Au5In (P4/mmm) was studied in DFT-HSE06, where its ΔEf equals -0.05 eV/atom.
C13H12N2O2 (P-1) was studied in PET-OMat-S+D3(BJ) (machine-learned potential) (remark: without LO-TO splitting), where its highest optical phonon frequency at Γ equals 3131 cm^-1.
Hf2BAs (Cmcm) was studied in r2SCAN+SOC, where its electronic DOS in a window of about ±0.2 eV centered on the Fermi energy equals 0.323 states/eV per atom.
Within DFT-PBEsol, CoAg (P4/nmm) (on the lattice of CoPt) is found to have an avg. NN distance rNN of 2.488 Å and a mean Ag-site bond distance (CN = 12) of 2.726 Å.
In4Ga3P5Bi2 (R3m) was studied in DFT-r2SCAN, where its cell volume per atom equals 21.8 A^3/atom.
Within DD-r2SCANH, Rb2TiBrCl5 (I4mm) (under uniaxial strain of +2.25% in the [110] direction) is found to have a calculated minimum direct energy gap of 4.618 eV.
Within DFT-HSE06, TaNb6WC4 (P3m1) (external pressure of 4 GPa) is found to have an electronic DOS in a window of about ±0.4 eV centered on the Fermi energy of 0.280 states/eV per atom.
Sc2O3 (Pbcn) was studied in DFT-PBEsol, where its ΔEf equals -3.57 eV/atom. In the lab, Sc2O3 (cubic, Ia-3) shows a formation enthalpy of -1909 kJ/mol.